When the (001) surface of HfTa4C5 (I4/mmm) (11.2 Å film) is calculated with GAM, the workfunction is 3.47 eV.
We ran r²SCAN on a Se_i^× center in ordered Hf0.25Zr0.75SSe (P1) (supercell size: 24 atoms, reference: pure elements) (remark: doubtful: it includes the strain energy of another functional's geometry) and found that its E_f is 1.90 eV.
We ran PBEsol on a Sc_Pt center in Pt2B (P63/mmc) (1/16 substitution) and found that its substitutional energy is -2.22 eV.
We ran r2SCAN+D3(BJ) on a neutral Ga-on-In antisite (site 1 of 3) in In3Ga3SeTe5 (Cm) (36-atom cell) and found that its computed largest E_g near the Fermi energy is 1.077 eV and its computed HOMO-LUMO gap is 1.077 eV.
When CdZn2STe2 (C222) is calculated with rMS-RPBEl (remark: doubtful: it includes the strain energy of another functional's geometry), the formation energy is -0.30 eV per atom.
We ran r²SCAN on a P_Ga^× center (site 3 of 5) in Ga5N3P2 (R3m) (supercell size: 30 atoms, reference: pure elements) and found that its E_f is 1.66 eV.
When an O_i^× center in ZnIn2 (Fm-3m) (simulation box of 24 atoms) is calculated with HSE06 (remark: doubtful), the near-Fermi-level density of states (DOS, window half-width ≈ 0.4 eV) is 0.289 states/eV per atom.
We ran PBEsol on Cr4Ru8Be3Sn (Pm-3m) and found that its isotropic aggregate V_S is 3.307 km s⁻¹ and its Θ_D (elastic) is 476.9 K.
We ran PET-OMAD-S (machine-learned potential) on Ta3WMo2 (Cmmm) and found that its lowest optical-branch frequency at the BZ center (negative for an imaginary mode) is 127.8 cm-1.
When the (110) face of half-Heusler NaCdAs (slab thickness = 13.8 Å) is calculated with r2SCAN+rVV10, the surface energy is 0.52 J/m².
When Ge15Si (P1) is calculated with r2SCAN+rVV10, the computed largest E_g near the Fermi energy is 0.348 eV and the computed HOMO-LUMO gap is 0.348 eV.
We ran HSE06 on Au substituting for Si in beta-ZrSi (Cmcm) (1 in 12) and found that its substitutional energy is 1.01 eV.
We ran PBEsol on the (0001) face of PtNi2Cu3 (R-3m) (slab thickness = 18.8 Å) and found that its near-Fermi-level density of states (DOS, window half-width ≈ 0.2 eV) is 0.969 states/eV per atom, its spin polarization near the Fermi level is -49.90 % and its maximum site-projected spin moment is 0.498 μB.
When MgScNiCu (F-43m) is calculated with PBEsol, the elastic constant C44 is 53.41 GPa, the VRH Poisson's ratio is 0.316, the longitudinal wave speed c_L in a polycrystal is 5.392 km s⁻¹, the isotropic aggregate V_S is 2.796 km s⁻¹ and the Θ_D (elastic) is 377.4 K.
We ran r²SCAN on zircon-type YCrO4 and found that its net spin moment is 0.17 Bohr magnetons per atom.
We ran r²SCAN on the (110) face of Au5Cu3 (P4/mmm) (slab thickness = 4.0 Å) and found that its average nearest-neighbor distance ⟨d_NN⟩ is 2.606 Å, its extent of the slab's atomic coordinates along the surface normal is 2.113 Å and its smallest interatomic separation is 2.601 Å.